Calculated properties

formula; space group; method; remark; result
C5H6BrNO4S; No. 14; r2SCAN+rVV10; -; "hull distance 467 meV atom⁻¹; energy of cohesion 4.33 eV/atom; D_calc 2.11 g/cm^3"
Sr4Fe3InO12; Im-3m; r2SCAN+U; metallic, and in good metals electrons carry most of the heat; "bulk-to-shear modulus ratio 1.67; longitudinal speed of sound 6.97 km s⁻¹; shear wave velocity 4.02 km s⁻¹; mean sound velocity vm 4.46 km s⁻¹; Debye temperature 581 K; amorphous limit of the lattice thermal conductivity 1.6 W/mK"